First-principles data

When In₅N₂As₃ (No. 8) is calculated with GGA-PBEsol, the lattice parameter along the a axis is 6.861 angstrom, the b-axis length is 3.961 angstrom and the c is 16.82 angstrom.

When InGaAlN₃ (No. 8) is calculated with PET-OMat-S+D3(BJ) (machine-learned potential), the heat of formation is -0.7 eV atom⁻¹.

We ran PET-OMat-S (machine-learned potential) on Sn substituting for Ga in A15 Nb3Ga (Pm-3n) (1 in 8) and found that its substitution energy E_sub is 0.1 eV.

When a free-standing 2D crystal of ScGe₂SbS₅ (No. 156) (1 monolayer) is calculated with rev-vdW-DF2 (remark: doubtful), the valence band maximum below the vacuum level is 6.6 eV.